Task: estimate the LAK on r²SCAN geometries result for an O atom (neighbours Ga at 1.86 Å (which has 4 O), Zn at 1.92 Å (3 O), Zn at 2.13 Å (4 O), In at 2.29 Å (6 O); 2.5 Å from the defect) at an O vacancy (charge +2; the missing O was bonded to 1 Ga and 3 Zn; nearest metals Zn at 2.2 Å, Ga at 2.5 Å, Zn at 2.6 Å, Zn at 2.7 Å and Zn at 3.4 Å) in amorphous multicomponent oxide with In, Ga and Zn cations in a mole ratio of 1:3:6 (remark: such values missed their lab check; a learned potential made the glass).
Answer: ¹⁷O NMR quadrupolar coupling parameter C_Q 2.73 MHz and η (EFG) 0.53

Task: estimate the r2SCAN result for an O atom (bonded to 3 Ga; 2.65 Å from the defect) at interstitial H (charge -1; as H on metal; nearest metals Ga at 1.5 Å, Ga at 2.8 Å, Ga at 3.1 Å, Ga at 3.3 Å and In at 3.4 Å) in amorphous In-Ga-O with In:Ga = 1:5 (remark: such values missed their lab check; a learned potential made the glass; usually not the lowest form at this charge).
Answer: ¹⁷O NMR quadrupolar coupling parameter C_Q 5.56 MHz and η (EFG) 0.15